DFT results

We ran HSE06 hybrid DFT on Zn4Cu2Ga (I4/mmm) (lattice fixed to that of Au4Cu2Ga) and found that its computed band gap is 0.00 eV.
We ran HSE06+D3(BJ) on TiNbSe4 (P2/m) ((001) plane strained biaxially by +1%) and found that its computed band gap is 0.00 eV.
We ran r2SCAN+rVV10 on AlBN2 (Pm) ((100) plane strained biaxially by +2.4%) and found that its computed band gap is 1.94 eV.
When Ti2Se (P4/nmm) is calculated with vdW-DF3-opt1, the computed band gap is 0.00 eV.